Computed values

| compound | space group | functional | result |
|---|---|---|---|
| Co2SnSe4 | P-42m | DFT-r2SCAN | largest site-resolved magnetic moment 2.25 μB; magnetization 0.00 T; ferromagnetic stabilization energy relative to the lowest competing magnetic order -132.3 meV per magnetic atom |
| Ba(OH)F·H2O | Pm | r2SCAN+rVV10 | atomic volume 10.0 A^3/atom |
| IrReO6 | R-3 | DFT-r2SCAN | calculated bandgap 0.00 eV |
| Cr2Mo2N5 | I4/mmm | r2SCANh | mass density 6.75 g cm⁻³ |